Q: What does RPBE//rev-vdW-DF2 give for AlCpI2 adsorbed on Al/Cu-terminated η2-CuAl(001) (axes b < c < a) (remark: the same calculation in rev-vdW-DF2 missed its lab check on binding energies; an adsorbate's ring lies on the surface, and has nearly left its metal)?
A: The adsorption free energy in the harmonic approximation at 200 °C and 10 Pa is 0.45 eV, the adsorption free energy in the harmonic approximation at 300 °C and 10 Pa is 0.76 eV and the adsorption free energy in the harmonic approximation at 400 °C and 10 Pa is 1.07 eV.

Q: What does r2SCAN+rVV10//rev-vdW-DF2 give for AlCp adsorbed on Al-terminated D023-ZrAl3(110) (remark: the same calculation in rev-vdW-DF2 missed its lab check on binding energies)?
A: The adsorption free energy in the harmonic approximation at 200 °C and 10 Pa is -0.90 eV, the adsorption free energy in the harmonic approximation at 300 °C and 10 Pa is -0.66 eV and the adsorption free energy in the harmonic approximation at 400 °C and 10 Pa is -0.42 eV.

Q: What does rev-vdW-DF2 give for SiCl2I2 adsorbed on Co/Si-terminated CoSi2(110) (remark: this method missed its lab check on binding energies)?
A: The adsorption free energy in the harmonic approximation at 200 °C and 10 Pa is 0.35 eV, the adsorption free energy in the harmonic approximation at 300 °C and 10 Pa is 0.61 eV and the adsorption free energy in the harmonic approximation at 400 °C and 10 Pa is 0.87 eV.

Task: estimate the RPBE//rev-vdW-DF2 result for Al(N(CH3)2)F2(ads) on Ni2Al3(10-11) with outermost Al layer (remark: the same calculation in rev-vdW-DF2 missed its lab check on binding energies).
Answer: adsorption free energy in the harmonic approximation at 200 °C and 10 Pa -0.51 eV, adsorption free energy in the harmonic approximation at 300 °C and 10 Pa -0.23 eV and adsorption free energy in the harmonic approximation at 400 °C and 10 Pa 0.06 eV